Simulation summary

Within HSEsol, the (010) surface plane of monoclinic Ba2SbSnP [P2_1/m] (film 4.6 angstroms in thickness) is found to have a conduction band minimum below the vacuum level of 3.17 eV.
The (100) surface plane of tetragonal CuUPO [P4/nmm] (film 3.7 angstroms in thickness) was studied in rVV10, where its mean density of states in a window of roughly ±0.2 eV centred on EF equals 0.954 states/eV per atom, its spin polarisation near the Fermi level equals 92.49 % and its largest on-site spin moment equals 1.613 μB.
The Au_Ni defect (next to 3 Fe and 9 Ni) in trigonal Ni8Co3Fe [P-31m] (sublattice concentration 1/24) was studied in MS-PBEl, where its mean density of states in a window of roughly ±0.4 eV centred on EF equals 0.925 states/eV per atom, its spin polarisation near the Fermi level equals -64.89 % and its largest on-site spin moment equals 2.986 μB.
A sheet of AgCrO3F [C2/m] (2 layers) was studied in SCAN+rVV10, where its ionization potential equals 7.99 eV.
orthorhombic ordered HfSn0.5Si0.5O4 [Imm2] was studied in r2SCAN, where its mean bond length at the Hf site for 6-fold coordination equals 2.068 angstrom.
The Zn_Ge defect in monoclinic copper germanium telluride (Cu2GeTe3) [Cm] (sublattice concentration 1/5) was studied in SOGGA, where its mean density of states in a window of roughly ±0.4 eV centred on EF equals 0.302 states/eV per atom.
Within r²SCAN+SOC, the As_Ga^{0} defect (next to 1 As and 3 Sb) in monoclinic Ga3In3AsSb5 [Cm] (36-atom cell, chemical potentials of the pure elements) (remark: doubtful: it includes the strain energy of another functional's geometry) is found to have a formation enthalpy of 1.63 eV.
cubic gold (Au) [Fm-3m] was studied in HSE12 (remark: doubtful), where its mean density of states in a window of roughly ±0.4 eV centred on EF equals 0.295 states/eV per atom.
The Va_Se^{0} defect (4-fold site) in monoclinic AlNaSe2 [C2/m] (32-atom supercell) was studied in HSE06, where its calculated largest energy gap near the Fermi level equals 2.742 eV and its calculated energy of the lowest unoccupied state relative to the highest occupied state equals 2.742 eV.
The (11-20) surface of Sr2PdZn [R3m] (6.6 Å film) was studied in HSE06 (remark: doubtful: it includes the strain energy of another functional's geometry), where its E_surf equals 0.60 J/m².
Within r²SCAN+D3(BJ), a sheet of Hf3VTe8 [R-3m] (2 layers) is found to have a mean density of states in a window of roughly ±0.2 eV centred on EF of 0.399 states/eV per atom and a spin polarisation near the Fermi level of 66.98 %.
The Se_Pt^{0} defect (next to 3 S and 3 Se) in monoclinic Pt2TiS3Se3 [Cm] (27-atom supercell) was studied in HSE06+D3(BJ), where its calculated largest energy gap near the Fermi level equals 1.176 eV and its calculated energy of the lowest unoccupied state relative to the highest occupied state equals 1.176 eV.
The Na_Al defect (1-fold site) in rhombohedral aluminum carbide [R-3m] (25% Na-doped) was studied in r2SCAN, where its lattice parameter a equals 3.434 angstrom, its unit cell dimension c equals 27.17 angstrom, its average distance from the dopant atom to the nearest neighboring atom equals 2.464 angstrom and its per-atom volume change ΔV/V0 equals 15.34 %.
Within optB88-vdW, As substituting for Se (next to 3 Hf) in Hf2ZrS4Se2 [P3m1] (1 in 8) is found to have a substitutional energy of 2.19 eV.
rhombohedral CrRbSe2 [R3m] was studied in optB88-vdW+U, where its largest on-site spin moment equals 3.355 μB.
Within HSE06, Ca4InSb [P4/mmm] is found to have a calculated bandgap energy of 0.00 eV.
The Ge_Ga defect (next to 1 Ga, 5 Hf and 3 Zn) in monoclinic Ga3ZnHf3 [C2/m] (sublattice concentration 1/18) was studied in r2SCAN, where its substitutional energy equals 0.02 eV.
Within HSE12, the Sn_Ge defect in hexagonal Ni3TiGe2 [P6_3/mmc] (sublattice concentration 1/12) is found to have a mean density of states in a window of roughly ±0.4 eV centred on EF of 0.421 states/eV per atom.
The Va_Ba^{0} defect in tetragonal GaAgMg2Ba [I4mm] (25-atom supercell) was studied in WC, where its mean density of states in a window of roughly ±0.4 eV centred on EF equals 0.625 states/eV per atom.
Within HISS, the (001) surface plane of monoclinic NiIrO4 [P2/c] (film 5.0 angstroms in thickness) is found to have a net magnetization of 0.17 μB/atom.
Within MACE-MPA-0 (machine-learned potential), the Cd_Ag defect (site 2 of 2) in tetragonal SnAg3Se4 [I-42m] (sublattice concentration 1/12) is found to have a substitutional energy of -1.37 eV.
The (001) surface plane of cubic PdBaGe [P2_13] (film 6.7 angstroms in thickness) was studied in HISS (remark: doubtful: it includes the strain energy of another functional's geometry), where its E_surf equals 0.85 J/m².
Within PBEsol, the Cl_Se defect in orthorhombic HgAg2GeS2Se2 [Fmm2] (sublattice concentration 1/8) is found to have a calculated energy of the lowest unoccupied state relative to the highest occupied state of 0.000 eV.
orthorhombic Zn2CdSTe2 [Imm2] was studied in PBEsol+U, where its electron effective mass equals 0.09 m_0.
Within r2SCAN, the Va_Ag^{0} defect in tetragonal Al3CuAg [I4mm] (45-atom supercell) is found to have an average outward relaxation of the first-neighbor shell around the defect of -0.053 angstrom and a greatest distance moved by any host atom of 0.110 angstrom.
Within r2SCAN, a neutral Sc vacancy (site 2 of 2) in La3ScO6 [R-3] (40-atom cell, from the pure elements) is found to have a formation enthalpy of 14.60 eV.
Within LDA, tetragonal GaMgPd4Y6 [I4/mmm] is found to have a V/N of 21.0 A^3/atom.
A (001) film of Mg2Zr2Zn (about 10 Å thick (on the ordered crystal's own axes)) was studied in PBEsol, where its electron work function equals 2.97 eV.
Within LDA, the Se_i^{0} defect in triclinic Cr2MnSe4 [P-1] (28-atom cell, chemical potentials of the pure elements) (remark: doubtful: it includes the strain energy of another functional's geometry) is found to have a formation enthalpy of 2.71 eV.
The Cu_Ni defect (site 5 of 5) in trigonal Ni5Co2Fe3 [P3m1] (5% Cu-doped) was studied in LDA, where its mean density of states in a window of roughly ±0.4 eV centred on EF equals 1.474 states/eV per atom, its spin polarisation near the Fermi level equals -17.50 %, its total spin magnetic moment of the cell equals 46.21 μB and its largest on-site spin moment equals 2.152 μB.
The As_Se defect (site 4 of 5) in monoclinic ordered HfS0.5Se1.25Te0.25 [Pm] (sublattice concentration 1/20) was studied in HSE06+D3(BJ), where its calculated energy of the lowest unoccupied state relative to the highest occupied state equals 0.000 eV and its calculated largest energy gap near the Fermi level equals 0.359 eV.
Within HSE06, the Cu_Zn defect (3-fold site) in rhombohedral WZn2MgO6 [R3] (sublattice concentration 1/8) (remark: doubtful) is found to have a calculated largest energy gap near the Fermi level of 2.932 eV.